compound, symmetry, case, theory, lowest ω_opt(Γ) (< 0 if imaginary) [cm^-1]
Al₅AsSb₄, R3m, [11̄00] axis strained uniaxially by +3%, hybrid DFT (HSE06), 40.76
CdZn₂BeTe₄, Pm, -, hybrid DFT (HSE06), 44.12
Nb₂TaHfGe₂, I4mm, -, DFT-PBEsol, 81.14
Ga₄Ni₃CoGe₄, I4̄2m, -3.6% axial strain along [110] at fixed cross-section, PET-OMat-S (machine-learned potential), 81.61